Computed values

Q: What does rev-vdW-DF2 give for surface-bound NH3 on aluminum-terminated NiAl(100)?
A: The shortest N–Al bond length between adsorbate and surface is 2.04 angstrom and the N–H bond distance in the adsorbate is 1.03 angstrom.

Q: What does rev-vdW-DF2 give for Al(Me-amd)(C2H5)2 adsorbed on Al/Cu-terminated η2-CuAl(001) (axes b < c < a) (Me-amd: N,N'-dimethylacetamidinate)?
A: The shortest N–Al bond length between adsorbate and surface is 2.00 angstrom, the shortest C–Al bond length between adsorbate and surface is 2.07 angstrom, the maximum Al-C bond length within the adsorbate is 2.50 angstrom, the largest C-C bond length inside the adsorbate is 1.54 angstrom, the maximum Al-N bond length within the adsorbate is 2.00 angstrom and the maximum C-N bond length within the adsorbate is 1.56 angstrom.